| compound | symmetry | system | functional | remark | result |
|---|---|---|---|---|---|
| free pair of neutral sodium and tantalum atoms | - | lowest state found, referenced to the free atoms | scalar-relativistic MP2 | not checked against measurements; lacks spin-orbit coupling, which matters here | interatomic potential at 0.9 Å 138.6 eV; interatomic potential at 1 Å 91.45 eV; interatomic potential at 1.1 Å 61.33 eV; interatomic potential at 1.2 Å 41.28 eV; interatomic potential at 1.3 Å 27.25 eV; interatomic potential at 1.4 Å 18.20 eV |
| bulk hcp Hf | - | stress-free | r2SCAN+rVV10 | not checked against measurements | lattice constant a 3.184 Å; lattice constant c 5.018 Å |
| polar orthorhombic (Pca21) ZrO2 | - | (011) film at +1% biaxial strain, single domain, axis 1 the long one and 3 along the polarization as counted from fluorite | r2SCAN+rVV10 | not checked against measurements | d33,eff of a clamped film along the film normal -2.71 pm/V |
| clean (110) surface of tungsten | - | MoOCl4 adsorbed on a full inhibitor layer of 3-hexyne (bound by hexyne → C6H9* + ½ H2; 3.4 per nm²), 1.48 nm² supercell | r2SCAN+rVV10 | the adsorbed precursor is ionized, so this holds only at about one per cell | shortest chlorine–hydrogen distance, from the molecule to an inhibitor 2.59 angstrom; elevation of the precursor's Mo above the highest non-hydrogen atom of the undisturbed layer 2.6 angstrom; q_Bader of the adsorbed molecule -0.80 e |
| gas-phase reaction GeH3Et → GeH2Et + H | - | - | a collision-limit estimate on PBE0-D3(BJ) | not checked against measurements | upper-bound log10 k(p→∞) at 200 °C, with k in s⁻¹ -20.8; upper-bound log10 k(p→∞) at 300 °C, with k in s⁻¹ -14.3; upper-bound log10 k(p→∞) at 400 °C, with k in s⁻¹ -9.6 |
| attack of HF₂⁻, accompanied by NH₄⁺, that cleaves the Mo–O bond of MoO₂(OH)-OMoO₂OH (a molecular model of MoO₃) in water | - | route starting with metal binding of the new group, in 1 M pre-associated etchant with 3 extra explicit solvent waters | LC-ωPBE-D3(BJ)/SMD//B3LYP-D4 | this method missed its lab check; the metal has fewer neighbors than in many solids, so may react far more easily than its film; the metal may hold too few waters; ωB97M-V's barriers on metals are below measured ones; forms with a further bridge, which can be much lower, were left out | Δ‡G at 25 °C (greatest increase from the reactants or any preceding local minimum) 17.4 kJ mol⁻¹; decadic logarithm of the Eyring–Polanyi rate per bond in s⁻¹ at 25 °C with the pre-formed etchant complex at 1 mol dm⁻³ 9.7 |
| reaction SI(g) + e⁻ → S⁺(g) + I⁻(g) + e⁻ | - | - | ωB97M-V//ωB97X-D3(BJ) | not checked against measurements | thermodynamic threshold energy at 0 K 9.62 eV |
| gas-phase reaction GaEt2 → GaEt + Et | - | - | a collision-limit estimate on ωB97M-V//PBE0-D3(BJ) | not checked against measurements | upper-bound log10 k(p→∞) at 200 °C, with k in s⁻¹ 6.1; upper-bound log10 k(p→∞) at 300 °C, with k in s⁻¹ 8.4; upper-bound log10 k(p→∞) at 400 °C, with k in s⁻¹ 10.1 |
| H_i near the m-HfO₂(001)/a-SiO₂ interface | - | z = 3.2 Å into a-SiO₂ (z = 0 at interface 2), nearest bonded atoms 1 O at q = +1 and 1 Si at q = -1 | HSE | one site in one model; its depth differs with its charge | total spin moment in charge state +1 0.00 Bohr magnetons; d(H–O), shortest bond of the H atom, q = +1 0.964 angstrom; partial charge of the hydrogen atom from intrinsic atomic orbitals, charge state +1 0.44 e |
| gas-phase reaction SiH2Br2 + NH3 → SiH2Br(NH2) + HBr | - | - | transition-state theory on CCSD(T)//PBE0-D3(BJ) | not checked against measurements; the barrier from the reactants' complex may be much higher | log10 k_eff (s⁻¹) per molecule at 100 Pa co-reactant pressure and 200 °C -0.8; log10 k_eff (s⁻¹) per molecule at 100 Pa co-reactant pressure and 300 °C -0.2; log10 k_eff (s⁻¹) per molecule at 100 Pa co-reactant pressure and 400 °C 0.2 |
| amorphous SiO₂ surface with an OH density of 4.1 nm⁻² | - | (1-ethyl-1,4-cyclohexadiene)(ethylbenzene)ruthenium adsorbed on a full inhibitor layer of acetic acid (bound by AcOH + OH* → C2H3O2* + H2O; 3.4 per nm²), less one molecule per cell,, 1.45 nm² slab cell, gas phase at 10 Pa | transition-state theory on r2SCAN+rVV10 | not checked against measurements; crowded by its periodic images; one patch of a glass that a learned potential made; the slab has a lower form; with estimated vibrations | log10 θ_mol,eq (fractional, non-reactive) at 250 °C -8.3 |
| the reactant complex of the gas-phase reaction Ti(N(CH3)2)4 + Si(OH)(NH2)3 → Ti(OSi(NH2)3)(N(CH3)2)3 + HN(CH3)2 | - | singlet; second reactant: a molecular model of a silanol on nitride; surface modeled: silicon nitride | ωB97X-D3(BJ) | - | d(H–N) for the bond formed by the reaction 1.90 angstrom; Mayer bond order of the H–N bond formed in the reaction 0.06 |
| amorphous In-Ga-Zn-O (In:Ga:Zn = 3:2:1) | - | Ga atom (bonded to 5 O; 3.74 Å from the defect) at interstitial H (charge -1; as a hydroxyl; nearest metals Zn at 2.5 Å, Ga at 2.5 Å, In at 2.7 Å, In at 2.8 Å and Ga at 3.0 Å) | LAK on r2SCAN geometries | such values missed their lab check; a learned potential made the glass; metals trap two of the electrons, and in HSE06 such forms are almost never as stable as charge +1 | ⁷¹Ga quadrupole coupling C_Q (eQV_zz/h) -12.8 MHz |
| LaCl₃(10-10) surface | - | reaction La(hfac)2* + Cl* + Hhfac(g) → La(hfac)3* + HCl(g) at a top La atom (originally bonded to 8 Cl), 1.96 nm² surface cell | r2SCAN+rVV10 | not checked against measurements; a state may be metastable | ligand uptake energy (negative = exothermic) 0.19 eV |
| Ni₂YB₂C | I4/mmm, #139 | r2SCAN-relaxed structure | HSE | - | average Fermi velocity 5.58 ×10⁵ m/s |
| wurtzite AlN(0001) thin-film capacitor with its top and bottom Pt(110) electrodes shorted together | - | t_FE = 8 cation layers, Pt (FCC) strained to match the FE, single domain, abrupt metal/FE interfaces | PBEsol on r2SCAN+rVV10 geometries | not checked against measurements; an electrode reconstructed | E_⊥ in the film (normal to the film plane, negative if opposing P) -0.8 MV/cm |
| amorphous Al2O3 with 7.2 OH per nm² | - | reaction [C5H7O2]* + Mo(PhEt)2 → [C5H7O2]Mo(PhEt)* + PhEt (Mo(PhEt)2 = bis(ethylbenzene)molybdenum) at a full inhibitor layer of acetylacetone (enol) (bound by Hacac + OH* → C5H7O2* + H2O; 3.6 per nm²), less one molecule per cell,, 1.11 nm² cell, gas at 10 Pa | transition-state theory on r2SCAN+rVV10 | not checked against measurements; a lower path may exist; from a constrained structure, not a true saddle; one patch of a glass that a learned potential made; the slab has a lower form; with estimated vibrations | log10 of the reverse rate constant in s⁻¹ at 250 °C -4.1; log10 of the reaction probability at 250 °C -28.5 |
| wurtzite AlN | - | aluminum vacancy defect, charge -2, spin 1/2, about Cs symmetry, nucleus: Al with 4 N at 1.88 to 1.90 Å, 4.62 Å from the atom with the most spin, mean of 2 alike | r2SCAN on HSE06 geometries | the sign means little, as η is near 1 | ²⁷Al C_Q 1.96 MHz |
| amorphous In-Ga-Zn-O (In:Ga:Zn = 4:1:1) | - | In atom (neighbours O at 2.06, 2.11, 2.13, 2.23 and 2.25 Å; nearest metal In at 3.11 Å; 4.75 Å from the defect) at an O vacancy (charge +1; the missing O was bonded to 2 In and 1 Ga; nearest metals In at 1.5 Å, Ga at 2.6 Å, In at 2.7 Å, Zn at 3.2 Å and In at 4.7 Å) | LAK on r2SCAN geometries | a learned potential made the glass; this form is never the stable one in HSE06 | N_s↑ − N_s↓ in the atom's PAW sphere 0.001 electrons; p-orbital spin population in the atom's PAW sphere 0.001 electrons; d spin density integrated over the atom's PAW sphere 0.001 electrons |
| reaction [ScBr3]2(g) → 2 ScBr3(s) | - | - | optB88-vdW//rev-vdW-DF2 | this method missed its lab check, putting depositions too far uphill | electronic energy of reaction -3.05 eV; reaction free energy at 200 °C with each gas at 1 bar -1.84 eV; reaction free energy at 300 °C with each gas at 1 bar -1.60 eV; reaction free energy at 400 °C with each gas at 1 bar -1.37 eV |
| Co | P6₃/mmc, #194 | cleavage through a sheet of In on Co sites in the (0001) plane, indium sheet concentration 4.78/nm², equivalent to 1 in every 4 primitive planar cells, neutral supercell, split at an interlayer distance of 1.98 Å | GGA-PBEsol | not checked against measurements | relaxed cleavage energy (sum over both faces) 3.32 J/m^2 |
| zinc-blende GaSb | F-43m, #216 | phosphorus on the antimony site, neutral defects at 1e20 cm⁻³ | r2SCAN + T-matrix and Boltzmann transport | this method missed its lab check | average phonon-defect scattering rate at 0.5 THz 0.036 ns⁻¹; average phonon-defect scattering rate at 1 THz 0.72 ns⁻¹; average phonon-defect scattering rate at 1.5 THz 10 ns⁻¹; average phonon-defect scattering rate at 2 THz 48 ns⁻¹; average phonon-defect scattering rate at 3 THz 20 ns⁻¹ |
| superlattice built from repeated rutile TiO₂/ZrO₂ (100) bilayers | - | 1 and 3 cation planes in turn, stress-free, space group P2, the ideal rutile cell's axes, single domain at 0 K and fixed strain | LDA | the same calculation in r2SCAN+rVV10 missed its lab check; the cell is polar, so this may be a frozen ferroelectric's response; undoped rutile TiO2 comes out much too soft | out-of-plane dielectric constant between fields of ±1 MV/cm 36.7; out-of-plane ΔP at E = 1 MV/cm 3.16 μC/cm²; stored energy density U at 1 MV/cm along the stacking direction 1.58 J/cm³ |
| gaseous ZnCl2(CO)⁺ | - | doublet, cation of: carbonyldichlorozinc | ωB97X-D3(BJ) | - | zero-point vibrational energy (ZPVE) 0.265 eV; lowest harmonic wavenumber ν̃_min 50 cm⁻¹; highest ν_harm 2393 cm⁻¹ |